ZrSn3S8 (R-3m) was studied in DFT-PBE, where its atomic volume equals 24 Å³ per atom.